Formula & Space group & Case & experimental value & Functional & Result \\
\hline
LiInSn3O8 & P63mc & temperature: 300 & - & Boltzmann equation in PET-MAD, on a structure that the potential relaxed and DFT didn't & average lattice thermal conductivity at room temperature from the Boltzmann transport equation with a machine-learned potential 12.08 W m-1 K-1; lattice thermal conductivity along the most conductive direction at room temperature from the Boltzmann transport equation with a machine-learned potential 13.63 W m-1 K-1; smallest principal value of the MLIP-based BTE lattice thermal conductivity tensor at room temperature 9.00 W m-1 K-1; ratio of κ$_L$ along the most conductive direction to that along the least conductive at room temperature (Boltzmann transport, ML interatomic potential) 1.51; direction-averaged LTC in the isotopically pure limit at room temperature (MLP-based phonon BTE) 12.40 W m-1 K-1; phonon ⟨Γ/ω⟩ at room temperature (MLIP, BTE) 1.15 % \\
TlSn$_4$ & #166 & - & - & r²SCAN & mean atomic volume 33.6 Å³ per atom \\
CsAlSn4Ge & Fdd2 & (012) surface & - & r²SCAN & surface energy γ 0.47 J m⁻² \\
sphalerite-type cadmium telluride & - & - & density = 5.8569 g/cm³ (sphalerite, 298 K, X-ray density), cohesive energy = 2.08 eV per atom (zincblende) & r²SCAN+rVV10 & D$_{calc}$ 5.75 g cm⁻³; energy relative to the most stable decomposition products -287 meV per atom; atomisation energy per atom 2.43 eV atom⁻¹ \\
ordered Zr$_{0.5}$Ti$_{0.5}$ & #38 & - & - & r²SCAN & shear modulus 43 GPa; Young's modulus of elasticity 112 GPa \\
ZrTe2Br5 & C2/m & - & - & HSE & calculated electronic band gap 1.38 eV \\
CuZnGePN4 & I-4 & - & - & HSE & calculated electronic band gap 2.62 eV \\
Bi3TiO7 & C2221 & - & - & r²SCAN, from the optical spectrum & plasma frequency of the Drude term 1.42 eV \\